Computed values

DFT (r2SCAN) predicts that an In atom (neighbours O at 2.07, 2.12, 2.16 and 2.28 Å; H at 1.92 Å; nearest metal Ga at 3.11 Å; 1.92 Å from the defect) at an O vacancy holding one H (charge +1; as H on metal; the missing O was bonded to 2 In and 2 Zn; nearest metals In at 1.9 Å, In at 2.4 Å, Zn at 2.8 Å, Zn at 2.8 Å and Zn at 3.0 Å) in amorphous InGaZnO4 (cooled at 270 K/ps) (remark: such values missed their lab check, which had only other elements; a learned potential made the glass) has a nuclear quadrupole interaction constant C_Q(¹¹⁵In) of 244 MHz and an asymmetry parameter η of the electric field gradient tensor of 0.38.
HSE06 on r²SCAN geometries predicts that an In atom (with a share of the trapped electrons; neighbours O at 2.14, 2.19, 2.22, 2.29 and 2.53 Å; nearest metal Zn at 2.85 Å; 1.84 Å from the defect) at an O vacancy (charge 0; the missing O was bonded to 3 In and 1 Zn; nearest metals In at 1.8 Å, In at 2.0 Å, Zn at 2.1 Å, In at 2.6 Å and Ga at 3.3 Å) in non-crystalline In–Ga–Zn oxide with [In]:[Ga]:[Zn] = 2:1:1 (remark: such values missed their lab check, which had only other elements; a learned potential made the glass) has a nuclear quadrupole interaction constant C_Q(¹¹⁵In) of -168 MHz and an asymmetry parameter η of the electric field gradient tensor of 0.46.
HSE06 on r²SCAN geometries gives an In atom (bonded to 4 O; 3.67 Å from the defect) at an O vacancy (charge 0; the missing O was bonded to 1 In, 1 Ga and 2 Zn; nearest metals In at 1.4 Å, Zn at 1.8 Å, Zn at 2.6 Å, Ga at 3.0 Å and Ga at 3.6 Å) in amorphous In-Ga-Zn oxide (In:Ga:Zn = 3:1:2) (remark: such values missed their lab check, which had only other elements; a learned potential made the glass) a nuclear quadrupole interaction constant C_Q(¹¹⁵In) of 281 MHz.
HSE06 on r²SCAN geometries gives an In atom (bonded to 6 O; 3.76 Å from the defect) at interstitial H (charge -1; as H on metal; nearest metals In at 1.9 Å, In at 2.0 Å, In at 2.9 Å, In at 3.1 Å and In at 3.1 Å) in In2O3 in the amorphous phase (remark: such values missed their lab check, which had only other elements; a learned potential made the glass; usually not the lowest form at this charge) a nuclear quadrupole interaction constant C_Q(¹¹⁵In) of 193 MHz.
DFT (r2SCAN) predicts that an In atom (with a share of the trapped electrons; neighbours O at 2.07, 2.16, 2.25 and 2.55 Å; nearest metal Ga at 2.57 Å; 5.26 Å from the defect) at interstitial H (charge -1; as a hydroxyl; nearest metals In at 2.6 Å, Ga at 2.7 Å, In at 2.7 Å, In at 3.1 Å and Zn at 3.2 Å) in non-crystalline In–Ga–Zn oxide with [In]:[Ga]:[Zn] = 10:1:1 (remark: such values missed their lab check, which had only other elements; a learned potential made the glass; metals trap two of the electrons, and in HSE06 such forms are almost never as stable as charge +1; includes a lasting rearrangement of the glass) has a nuclear quadrupole interaction constant C_Q(¹¹⁵In) of -359 MHz and an asymmetry parameter η of the electric field gradient tensor of 0.50.